Computed values

At the r2SCAN+U level, triclinic Na2CaMnAl2(PO4)2(OH)2F4 (#2) shows a maximum spin moment within an atomic sphere of 4.30 μB.
At the DFT-HSE06 level, Pb2O3 (Pnma) shows a computed lowest direct bandgap of 1.23 eV, a computed band gap with SOC of 1.11 eV and a computed direct band gap with SOC of 1.22 eV.
According to r2SCAN+rVV10, Tl2Au2UTe4 (C2/m) has a conduction-band effective mass of 2.90 m₀.
At the DFT-r2SCAN level, trigonal CaYGa2Al2 (#164) shows an abs. cross section per particle volume (small sphere in water, 400–700 nm) of 15 μm²/μm³ and an abs. cross section per particle volume (small sphere in water, 700–1350 nm) of 7.5 μm²/μm³.
At the DFT-r2SCAN level, tetragonal YRuPtSi2 (#119) shows a formation energy per atom of -1.1 eV atom⁻¹.
At the r2SCAN+U level, monoclinic LiInWF6 (#15) shows a DOS effective mass m_d* of the conduction band of 6.6 m₀, an effective density of states in the conduction band at room temperature of 4.2e+20 cm⁻³, a splitting between the lowest CB and the next like-spin CB of 0.00 eV, an E_CBM(opposite spin) − E_CBM of 1.01 eV, a m_h* of 7.3 m₀ and an effective hole mass for density of states calculations of 8.4 m₀.
According to DFT-r2SCAN, SrAsH (R3m) has a pressure coefficient of the band gap dE_g/dP of -63.5 meV/GPa, a computed band-gap deformation potential dE_g/d ln V of 2.31 eV, a computed logarithmic volume derivative of the minimum direct bandgap of 1.41 eV and a bulk modulus of 36.5 GPa.
At the r2SCAN+rVV10 level, cubic RbAsCl6 (#216) shows a formation energy per atom of -1.1 eV atom⁻¹.